1. SrMnSO6 [#149]: SCAN+rVV10 magnetic moment 0.33 μB per atom
2. L21 Ni2MnGa: TPSS magnetic moment 1.02 μB per atom [experimental value: saturation moment per atom = 1.05 μB]
3. NiAu [#166], on the lattice of PtAu: LDA magnetic moment 0.25 μB per atom
4. OsReO6, freestanding sheet, +1.6% biaxial strain in its plane: PBEsol magnetic moment 0.13 μB per atom
5. Ru2Ir3Co [#38], +1% uniaxial strain along [100]: PBEsol magnetic moment 0.15 μB per atom
6. RuPtNi2Ge2 [#99]: PBEsol magnetic moment 0.03 μB per atom
7. Ti2Ag3 [I4/mmm], at 10 GPa: LDA magnetic moment 0.00 μB per atom
8. IrCo3Ag [#160]: LDA magnetic moment 0.94 μB per atom
9. RuInO4 [#14], +3% biaxial strain in the (001) plane, other dimensions held: r2SCAN magnetic moment 0.50 μB per atom
10. Ca3Mn2O7 [I4/mmm]: HSE06 (remark: not the ground state) magnetic moment 0.50 μB per atom
11. Mn2GeI6 [P-31m]: SOGGA11-X magnetic moment 1.11 μB per atom
12. PtMn [#123]: MS2 magnetic moment 0.00 μB per atom
13. cesium tetrabromomanganate [#139]: r2SCAN (remark: not the ground state) magnetic moment 0.71 μB per atom
14. brucite-type H2FeO2: rev-vdW-DF2 magnetic moment 0.80 μB per atom
15. Cr3PtN [P-4m2]: PBEsol+SOC magnetic moment 0.00 μB per atom
16. CrCo12Sn3 [#123]: PBEsol (remark: doubtful) magnetic moment 0.63 μB per atom
17. PuIn3 [#221]: HSE06 magnetic moment 0.00 μB per atom
18. MnFe2PtPd2 [#12], on the lattice of MnFe2PtNi2: r2SCAN magnetic moment 1.81 μB per atom
19. FePtNi14 [#38]: HSE06 magnetic moment 0.94 μB per atom
20. BaAu2VSe4 [#23], spins alternating (110) planes: r2SCAN magnetic moment 0.00 μB per atom
21. Fe7Pt [#65], +2% biaxial strain in the (010) plane: SCAN magnetic moment 2.37 μB per atom
22. Pt3Ni4 [#71], spins alternating (110) planes: PBEsol magnetic moment 0.00 μB per atom
23. Fe4PtPd [F-43m], spins up-up-down-down: r2SCAN magnetic moment 0.00 μB per atom
24. Na2AuCoO4 [#6], +2% biaxial strain in the (100) plane, other dimensions held: PBEsol magnetic moment 0.00 μB per atom
25. Mg2MnIBr5 [#8], spins alternating (110) planes: rVV10 magnetic moment 0.00 μB per atom
26. triiron aluminide [#139], -3% biaxial strain in the (001) plane: PBEsol magnetic moment 1.50 μB per atom [experimental value: unstrained Fe3Al (Fm-3m): saturation moment per atom = 1.3 μB]
27. Y3CoZn2 [P4/mmm], at 2 GPa: WC magnetic moment 0.07 μB per atom
28. hexagonal close-packed nickel, +1.5% uniaxial strain along [0001]: PBEsol (remark: doubtful) magnetic moment 0.62 μB per atom [experimental value: unstrained Ni (Fm-3m): saturation moment per atom = 0.6 μB (bulk)]
29. IrCo5 [P-62m], +2.4% shear strain between [1-100] and [0001]: PBEsol magnetic moment 1.32 μB per atom
30. gadolinium orthogallate [#221]: PBEsol magnetic moment 1.40 μB per atom
31. ZrTiVSe6 [Cm]: MS-B86bl magnetic moment 0.14 μB per atom
32. CsCoS2 [#71], -2.25% biaxial strain in the (100) plane: r2SCAN magnetic moment 0.92 μB per atom